BiGe5Te4 (I4/mmm) by r2SCAN+rVV10 (remark: has imaginary modes) => maximum imaginary frequency in the phonon spectrum (given as negative) -111 cm⁻¹, frequency of the highest phonon mode 164 cm⁻¹
CuHgSCl (Pmma, no. 51) by r2SCAN+rVV10 (remark: has imaginary modes) => maximum imaginary frequency in the phonon spectrum (given as negative) -25 cm⁻¹, frequency of the highest phonon mode 361 cm⁻¹, highest zone-centre LO frequency 361 cm⁻¹
AgZnF<sub>3</sub> (silver zinc fluoride) (R-3c, no. 167) by r2SCAN meta-GGA (remark: has imaginary modes) => maximum imaginary frequency in the phonon spectrum (given as negative) -35 cm⁻¹, frequency of the highest phonon mode 514 cm⁻¹
BiTaO<sub>4</sub> (bismuth tantalum oxide) (I4<sub>1</sub>/a, no. 88) by r2SCAN meta-GGA (remark: has imaginary modes) => maximum imaginary frequency in the phonon spectrum (given as negative) -28 cm⁻¹, frequency of the highest phonon mode 823 cm⁻¹
Cs<sub>3</sub>NiCl<sub>5</sub> (cesium nickel chloride) (C2/m, no. 12) by r2SCAN+U+rVV10 (remark: has imaginary modes) => maximum imaginary frequency in the phonon spectrum (given as negative) -33 cm⁻¹, frequency of the highest phonon mode 328 cm⁻¹, highest zone-centre LO frequency 328 cm⁻¹
Sr<sub>3</sub>NiOs<sub>2</sub>O<sub>9</sub> (strontium nickel osmium oxide) (P-3m1, no. 164) by r2SCAN+U (remark: has imaginary modes) => maximum imaginary frequency in the phonon spectrum (given as negative) -123 cm⁻¹, frequency of the highest phonon mode 819 cm⁻¹
AgScSbS<sub>4</sub> (Imma, no. 74) by r2SCAN meta-GGA (remark: has imaginary modes) => maximum imaginary frequency in the phonon spectrum (given as negative) -175 cm⁻¹, frequency of the highest phonon mode 348 cm⁻¹
BaSrSnO4 (Cmcm) by r2SCAN meta-GGA (remark: has imaginary modes) => maximum imaginary frequency in the phonon spectrum (given as negative) -72 cm⁻¹, frequency of the highest phonon mode 753 cm⁻¹, highest zone-centre LO frequency 753 cm⁻¹
CaNi(SeO<sub>4</sub>)<sub>2</sub> (R-3, no. 148) by r2SCAN+U (remark: has imaginary modes) => maximum imaginary frequency in the phonon spectrum (given as negative) -63 cm⁻¹, frequency of the highest phonon mode 919 cm⁻¹, highest zone-centre LO frequency 915 cm⁻¹
Nd4V5Si4O22 (P-1) by r2SCAN+U (remark: has imaginary modes) => maximum imaginary frequency in the phonon spectrum (given as negative) -23 cm⁻¹, frequency of the highest phonon mode 1181 cm⁻¹, highest zone-centre LO frequency 1181 cm⁻¹
Ba<sub>2</sub>Sr(AsO<sub>4</sub>)<sub>2</sub> (R-3m, no. 166) by r2SCAN meta-GGA (remark: has imaginary modes) => maximum imaginary frequency in the phonon spectrum (given as negative) -56 cm⁻¹, frequency of the highest phonon mode 932 cm⁻¹, highest zone-centre LO frequency 932 cm⁻¹
MoO3 (P6/mmm) by r2SCAN meta-GGA (remark: has imaginary modes) => maximum imaginary frequency in the phonon spectrum (given as negative) -463 cm⁻¹
ScAlF<sub>6</sub> (scandium aluminum fluoride) (Fm-3m, no. 225) by r2SCAN meta-GGA (remark: has imaginary modes) => maximum imaginary frequency in the phonon spectrum (given as negative) -36 cm⁻¹, frequency of the highest phonon mode 751 cm⁻¹, highest zone-centre LO frequency 751 cm⁻¹
BaNb<sub>2</sub>O<sub>6</sub> (barium niobium oxide) (P-31m, no. 162) by r2SCAN meta-GGA (remark: has imaginary modes) => maximum imaginary frequency in the phonon spectrum (given as negative) -94 cm⁻¹, frequency of the highest phonon mode 753 cm⁻¹
Rb<sub>2</sub>TeO<sub>3</sub> (C2/m, no. 12) by r2SCAN meta-GGA (remark: has imaginary modes) => maximum imaginary frequency in the phonon spectrum (given as negative) -57 cm⁻¹, frequency of the highest phonon mode 779 cm⁻¹, highest zone-centre LO frequency 779 cm⁻¹
Pb<sub>3</sub>(AsO<sub>4</sub>)<sub>2</sub> (R-3m, no. 166) by r2SCAN meta-GGA (remark: has imaginary modes) => maximum imaginary frequency in the phonon spectrum (given as negative) -85 cm⁻¹, frequency of the highest phonon mode 891 cm⁻¹, highest zone-centre LO frequency 891 cm⁻¹
LiCdCoF<sub>6</sub> (lithium cadmium cobalt fluoride) (C2/c, no. 15) by r2SCAN+U (remark: has imaginary modes) => maximum imaginary frequency in the phonon spectrum (given as negative) -76 cm⁻¹, frequency of the highest phonon mode 595 cm⁻¹
SrCrF<sub>6</sub> (strontium chromium fluoride) (C2/m, no. 12) by r2SCAN+U (remark: has imaginary modes) => maximum imaginary frequency in the phonon spectrum (given as negative) -39 cm⁻¹, frequency of the highest phonon mode 720 cm⁻¹, highest zone-centre LO frequency 706 cm⁻¹
CaMnF5 (C2/c) by r2SCAN+U (remark: has imaginary modes) => maximum imaginary frequency in the phonon spectrum (given as negative) -23 cm⁻¹, frequency of the highest phonon mode 722 cm⁻¹, highest zone-centre LO frequency 722 cm⁻¹
tetragonal BaTiO<sub>3</sub> by r2SCAN meta-GGA (remark: has imaginary modes) => maximum imaginary frequency in the phonon spectrum (given as negative) -129 cm⁻¹, frequency of the highest phonon mode 779 cm⁻¹, highest zone-centre LO frequency 739 cm⁻¹
SrCuTaS<sub>4</sub> (strontium copper tantalum sulfide) (P2<sub>1</sub>/m, no. 11) by r2SCAN+rVV10 (remark: has imaginary modes) => maximum imaginary frequency in the phonon spectrum (given as negative) -40 cm⁻¹, frequency of the highest phonon mode 471 cm⁻¹, highest zone-centre LO frequency 471 cm⁻¹
Sr<sub>2</sub>TaO<sub>3</sub>N (Cmcm, no. 63) by r2SCAN meta-GGA (remark: has imaginary modes) => maximum imaginary frequency in the phonon spectrum (given as negative) -62 cm⁻¹, frequency of the highest phonon mode 1022 cm⁻¹, highest zone-centre LO frequency 1022 cm⁻¹
RbMgPO<sub>4</sub> (Pnma, no. 62) by r2SCAN meta-GGA (remark: has imaginary modes) => maximum imaginary frequency in the phonon spectrum (given as negative) -41 cm⁻¹, frequency of the highest phonon mode 1196 cm⁻¹, highest zone-centre LO frequency 1196 cm⁻¹
InRhO<sub>3</sub> perovskite by r2SCAN meta-GGA (remark: has imaginary modes) => maximum imaginary frequency in the phonon spectrum (given as negative) -79 cm⁻¹, frequency of the highest phonon mode 691 cm⁻¹, highest zone-centre LO frequency 691 cm⁻¹
PbBi2Nb2O9 (I4/mmm) by r2SCAN meta-GGA (remark: has imaginary modes) => maximum imaginary frequency in the phonon spectrum (given as negative) -122 cm⁻¹, frequency of the highest phonon mode 925 cm⁻¹
Rb2LiDyBr6 (Fm-3m) by r2SCAN+rVV10 (remark: has imaginary modes) => maximum imaginary frequency in the phonon spectrum (given as negative) -30 cm⁻¹, frequency of the highest phonon mode 271 cm⁻¹, highest zone-centre LO frequency 269 cm⁻¹
InGaSnF6 (P3m1) by r2SCAN+rVV10 (remark: has imaginary modes) => maximum imaginary frequency in the phonon spectrum (given as negative) -24 cm⁻¹, frequency of the highest phonon mode 561 cm⁻¹, highest zone-centre LO frequency 561 cm⁻¹
YBi<sub>2</sub>IrO<sub>8</sub> (yttrium bismuth iridium oxide) (Cmmm, no. 65) by r2SCAN meta-GGA (remark: has imaginary modes) => maximum imaginary frequency in the phonon spectrum (given as negative) -54 cm⁻¹
Ti4O3N (Pm-3m) by r2SCAN meta-GGA (remark: has imaginary modes) => maximum imaginary frequency in the phonon spectrum (given as negative) -248 cm⁻¹, frequency of the highest phonon mode 535 cm⁻¹
BaCuSnSe<sub>3</sub> (barium copper tin selenide) (P2<sub>1</sub>/m, no. 11) by r2SCAN+rVV10 (remark: has imaginary modes) => maximum imaginary frequency in the phonon spectrum (given as negative) -42 cm⁻¹, frequency of the highest phonon mode 198 cm⁻¹
double perovskite Ba<sub>2</sub>CdReO<sub>6</sub> by r2SCAN meta-GGA (remark: has imaginary modes) => maximum imaginary frequency in the phonon spectrum (given as negative) -426 cm⁻¹
SrLa2Cu2O6 (I4/mmm) by r2SCAN meta-GGA (remark: has imaginary modes) => maximum imaginary frequency in the phonon spectrum (given as negative) -73 cm⁻¹, frequency of the highest phonon mode 656 cm⁻¹, highest zone-centre LO frequency 656 cm⁻¹